First-principles data

## LaYCo [#71], [100] axis strained uniaxially by +1.6%
mTASK results
N(E) within ~0.2 eV of EF: 0.700 states/eV per atom

## Nb₃CrC₄ [#221], biaxial ε∥ = -1%, (001) plane
GGA-PBEsol results
atomic volume: 10.4 A^3/atom

## TaWV₂C₄ [#156]
r²SCAN results
ΔHf: -0.21 eV/atom

## YMo₂B₆ [#191]
GGA-PBEsol results
lowest zone-center optical phonon frequency (negative if imaginary): 165.9 cm-1

## ZrTiC₂ [#164]
GGA-PBEsol results
calculated electronic band gap: 0.00 eV

## TlPF₆ [#166], biaxial ε∥ = +1.6%, (0001) plane
PET-OMat-S (machine-learned potential) results
E_strain: 0.668 meV/atom
average of the two in-plane principal stresses (tension taken as positive): 0.399 GPa

## LiY2AuO2Te2 [P-4m2]
TASK results
calculated minimum direct band gap: 1.967 eV

## 2H-GaSb
LDA results
ΔHf: -0.13 eV/atom
experiment: GaSb (zincblende, F-43m): formation enthalpy -43.9 kJ/mol (300 K)

## Sr₃Al₂O₆ [#139]
mBJ results
harmonic average of the effective mass of holes over crystal directions: 1.232 mₑ

## Ta2Hf5 [I4/mmm]
r²SCAN results
unit-cell parameter a: 3.302 Å
c-axis lattice parameter: 27.20 Å
mass per unit volume: 14.04 g/cc
nearest-neighbor distance averaged over all atoms: 2.988 Å

## MgScCu [#63]
MACE-MPA-0 (machine-learned potential) results
atomic volume: 18.7 A^3/atom

## ZrNiSi₂ [#51], same cell size and shape as ZrTiSi₂
HSE06 results
calculated electronic band gap: 0.00 eV